First-principles data

[transition-state theory on ωB97M-V//r²SCAN+rVV10] amorphous SiO2 with 4.1 OH/nm², reaction O-H* + Ir(acac)3 → O-Ir(acac)2* + Hacac (Ir(acac)3 = tris(acetylacetonato)iridium) at a full inhibitor layer of (dimethylamino)trimethylsilane (bound by SiMe3(NMe2) + H* → SiC3H9* + C2H7N; 2.8 per nm²), 1.45 nm² cell, gas at 10 Pa (remark: not checked against measurements; crowded by its periodic images; from a constrained structure, not a true saddle; one patch of a glass that a learned potential made; the slab has a lower form; with estimated vibrations): Arrhenius activation energy Ea with the adsorbed state as initial state, T = 250 °C = 4.22 eV, log10 of the surface reaction rate constant relative to the adsorbed state, k in s⁻¹, T = 250 °C = -30.2
[transition-state theory on optB88-vdW//r²SCAN+rVV10] Ru (0001), bare, reaction Ru(EtCp)2 → C14H17Ru* + H* (by C-H scission; Ru(EtCp)2 = bis(ethylcyclopentadienyl)ruthenium) at a full inhibitor layer of isopropanol (bound by iPrOH → C3H7O* + ½ H2; 3.8 per nm²), less one molecule per cell,, 1.57 nm² cell, gas at 10 Pa (remark: not checked against measurements; a lower path may exist; the inhibitors move aside, over an unknown barrier; the top may be a constrained point on the way into the layer; with estimated vibrations): Arrhenius activation energy Ea with the adsorbed state as initial state, T = 250 °C = 1.56 eV, log10 of the surface reaction rate constant relative to the adsorbed state, k in s⁻¹, T = 250 °C = -1.9, log10 of the back-reaction rate constant in s⁻¹ at 250 °C = 7.5, log10 of the reactive uptake coefficient at 250 °C = -10.9
[transition-state theory on optB88-vdW//r²SCAN+rVV10] amorphous HfO2 with 6.7 OH per nm², reaction MoF6 → MoF5* + F* (with one of the surface's O pulled off it and onto the Mo in the product's settled form), 1.19 nm² cell, gas at 10 Pa (remark: r2SCAN+rVV10 missed its lab check on sticking probabilities; a higher saddle may lie on the way; includes a rearrangement of the surface; one patch of a glass that a learned potential made; other bonds change too): Arrhenius activation energy Ea with the adsorbed state as initial state, T = 250 °C = 0.51 eV, log10 of the surface reaction rate constant relative to the adsorbed state, k in s⁻¹, T = 250 °C = 7.4
[transition-state theory on optB88-vdW//r²SCAN+rVV10] amorphous Si3N4 with 4.3 NH2 and 4.3 NH per nm², reaction [C2H3O2]* + Ru(C6H6)(chd) → [C2H3O2]Ru(C6H6)* + chd (Ru(C6H6)(chd) = (benzene)(1,3-cyclohexadiene)ruthenium) at a full inhibitor layer of acetic acid (bound by AcOH + NH2* → C2H3O2* + NH3; 4.3 per nm²), 1.16 nm² cell, gas at 10 Pa (remark: not checked against measurements; from a constrained structure, not a true saddle; its edge-sharing tetrahedra may be unusually reactive; one patch of a glass that a learned potential made; the slab has a lower form; the true top may be higher; with estimated vibrations): Arrhenius activation energy Ea with the adsorbed state as initial state, T = 250 °C = 3.30 eV, log10 of the surface reaction rate constant relative to the adsorbed state, k in s⁻¹, T = 250 °C = -18.5, log10 of the reactive uptake coefficient at 250 °C = -27.7